{"compound": "Zn₂Ag₂Au₃", "space_group": "C2/m, monoclinic", "method": "r2SCAN", "a [Å]": 8.868, "lattice constant b [Å]": 4.103, "unit-cell edge length c [Å]": 6.441, "calculated density [g/cm³]": 13.49, "mean NN distance [Å]": 2.762, "∠(a, c) of the conventional cell [degrees]": 100.1}
{"compound": "Rb2PtBr2I4", "space_group": "I4/mmm", "system": "S substituting for Br, 1 in 8", "method": "r2SCAN", "a [Å]": 7.940, "unit-cell edge length c [Å]": 10.86, "average nearest-neighbor distance at the doped site [Å]": 2.290, "volume change per atom [%]": -0.599}
{"compound": "TaLaCa₂O₆", "space_group": "R3̄, rhombohedral", "method": "r2SCAN", "a [Å]": 5.926, "unit-cell edge length c [Å]": 14.26}
{"compound": "HfSrO₃", "space_group": "Pnma, orthorhombic", "system": "point defect Mg_Hf, site fraction 1/8", "method": "r2SCAN", "a [Å]": 5.774, "lattice constant b [Å]": 8.158, "unit-cell edge length c [Å]": 5.766, "average distance from the impurity site to the 6 nearest atoms [Å]": 2.082, "volume change per atom [%]": -0.537}